First-principles data

formula & method & remark & result \\
\hline
a-Hf$_{0.6}$Al$_{0.16}$Zr$_{0.16}$La$_{0.08}$O$_{1.88}$ & r²SCAN with HSE06's shift & a learned potential made the glass & calculated Tauc band gap 5.42 eV; optical constant n at 633 nm 2.063 \\
a-Ge$_{0.37}$S$_{0.63}$ & r²SCAN with HSE06's shift & a learned potential made the glass; this method failed a lab check: Tauc gap, between like materials & calculated Tauc band gap 2.31 eV \\
a-Al$_{0.4}$Hf$_{0.3}$Ta$_{0.3}$O$_{1.95}$ & r²SCAN with HSE06's shift & a learned potential made the glass & calculated Tauc band gap 5.03 eV; optical constant n at 633 nm 1.967 \\
amorphous Si74P19Ge7 oxide & r²SCAN with HSE06's shift & a learned potential made the glass & calculated Tauc band gap 6.46 eV; optical constant n at 633 nm 1.467 \\
amorphous La44Zr35Al21 oxynitride with 50% N & r²SCAN with HSE06's shift & a learned potential made the glass & calculated Tauc band gap 3.25 eV; optical constant n at 633 nm 2.371 \\
a-Ga$_{0.16}$Ge$_{0.4}$Te$_{0.44}$ & r²SCAN with HSE06's shift & a learned potential made the glass; this method failed a lab check: Tauc gap, between like materials & calculated Tauc band gap 0.488 eV \\
a-Si$_{0.59}$Ba$_{0.2}$Al$_{0.13}$Zr$_{0.08}$O$_{1.735}$ & r²SCAN with HSE06's shift & a learned potential made the glass & calculated Tauc band gap 5.92 eV; optical constant n at 633 nm 1.618 \\
a-Sn$_{0.64}$Al$_{0.17}$Zn$_{0.13}$Hf$_{0.06}$O$_{1.785}$ & r²SCAN with HSE06's shift & a learned potential made the glass & calculated Tauc band gap 2.71 eV; optical constant n at 633 nm 2.023 \\